First-principles data

compound; case; method; remark; result
H-transfer step from adsorbed CH₃CHC(O)CHCHCHC to the Rh(111) surface, CH₃CHC(O)CHCHCHC* → CH₂CHC(O)CHCHCHC* + H*; -; optB88-vdW//rev-vdW-DF2; not checked against measurements; surface reaction energy ΔE, each adsorbate in its own cell -0.05 eV
bare Cu(111); reaction Si2Cl6 → Si2Cl5* + Cl*, 0.88 nm² cell; rev-vdW-DF2//r2SCAN+rVV10; not checked against measurements; reaction energy before product desorption, relative to the separated reactants, with the surface annealed -1.40 eV
O-transfer step from adsorbed CCHC(C)CH(C)O to the Ru(101̄1) surface, CCHC(C)CH(C)O* → CCHC(C)CHC* + O*; -; rev-vdW-DF2; not checked against measurements; surface reaction energy ΔE, each adsorbate in its own cell -1.68 eV
H-transfer step from adsorbed CH₃OH to the Ir(211) surface, CH₃OH* → CH₂OH* + H*; -; optB88-vdW//rev-vdW-DF2; not checked against measurements; surface reaction energy ΔE, each adsorbate in its own cell -0.69 eV
clean molybdenum (110) surface; "reaction MoO2Cl2 → MoOCl2* + O* at a full inhibitor layer of acetylacetone (enol) (bound by Hacac → C5H7O2* + ½ H2; 3.3 per nm²), 1.54 nm² cell"; r2SCAN+rVV10; "not checked against measurements; the inhibitors move aside, over an unknown barrier"; ΔE_rxn (separated reactants → adsorbed products) -2.24 eV
α-cristobalite SiO2(101) with 4.9 NH2 per nm²; "reaction BuSH → SBu* + H* (by S-H scission, opening one of the surface's Si-O bonds; BuSH = butanethiol), 1.63 nm² cell"; optB88-vdW//r2SCAN+rVV10; "not checked against measurements; the slab has a lower form; the surface is metastable, as it has a lower form"; ΔE_rxn (separated reactants → adsorbed products) 1.10 eV
Ti(CH₃CH(CH₂)CH₃)Cl₃(ad) → Ti(CH₃C(CH₂)CH₃)Cl₃(ad) + H(ad) (Al₃Ti(110) slab, Al termination); -; optB88-vdW//rev-vdW-DF2; this method puts whole depositions too far uphill; surface reaction energy ΔE, each adsorbate in its own cell 0.45 eV
H atom transfer from adsorbed CH₃CH(CH₃)OH to the Si-terminated C54-TiSi₂(111) surface, leaving CH₃CH(CH₃)O*; -; rev-vdW-DF2; not checked against measurements; surface reaction energy ΔE, each adsorbate in its own cell -0.85 eV
Si(001)-(2×1):Cl with rebonded SB steps; "reaction Ge2H6(g) + Cl* → GeH3* + GeH3Cl(g) (exchange with a surface group; the two bonds swap partners) at a surface Si atom that is rebonded to a step, 4.73 nm² cell"; HSE06-D3(BJ)//r2SCAN+rVV10; "not checked against measurements; other bonds change too; the product isn't quite the equation's"; "net reaction energy including product desorption, from separated reactants to separated products 1.34 eV; E_rxn with the gaseous product still adsorbed, relative to the separated reactants 1.02 eV; ΔE_des of the gaseous product 0.32 eV"
the reaction Al(CH3)2ClI* + TaI4* → Ta(CH3)I4* + Al(CH3)ClI* on Al-terminated Al3Ta(110); -; RPBE//rev-vdW-DF2; this method puts whole depositions too far uphill; surface reaction energy ΔE, each adsorbate in its own cell 0.78 eV
β-Si₃N₄(0001) bearing 6.0 NH₂ groups and 6.0 NH groups per nm²; "reaction N-H* + N-SiHCl2* → (N)2SiHCl* + HCl (later ligand exchange; following N-H* + SiHCl3 → N-SiHCl2* + HCl; the grafted Si is bonded to one NH of the surface), 1.50 nm² cell"; HSE06-D3(BJ)//r2SCAN+rVV10; not checked against measurements; "energy of reaction to the separated products 1.81 eV; best-site reaction energy, products separated 1.09 eV; energy change of reaction up to the adsorbed products 0.85 eV; ΔE_des of the gaseous product 0.96 eV"
CH₃CH(CH₂)CH₃ transfer from adsorbed CpAl(CH₃CH(CH₂)CH₃)2 to the Al/Ir-terminated IrAl(110) surface to leave adsorbed CpAl(CH₃CH(CH₂)CH₃); -; r2SCAN+rVV10//rev-vdW-DF2; this method puts whole depositions too far uphill; surface reaction energy ΔE, each adsorbate in its own cell -0.38 eV